[r2SCAN on HSE06 geometries] AlN, Si incorporated on the Al sublattice, Q = 0, S = 1/2, point group ~Cs (remark: this charge is never the stable one): total net spin on aluminum atoms = 0.38 electrons, total net spin on nitrogen atoms = 0.40 electrons, total net spin on silicon atoms = 0.23 electrons
[DD-PBE0 on HSE06 geometries] α-Al₂O₃ [R3̄c, #167], Sn incorporated on the Al sublattice, defect charge 0, electron spin 1/2, point symmetry ~C3 (remark: this charge is never the stable one): total net spin on aluminum atoms = 0.01 electrons, total net spin on oxygen atoms = 0.58 electrons, total net spin on tin atoms = 0.41 electrons